Computed values

Tl₂BeCl₄ (space group No. 62) by r2SCAN+rVV10 -> bulk modulus 23 GPa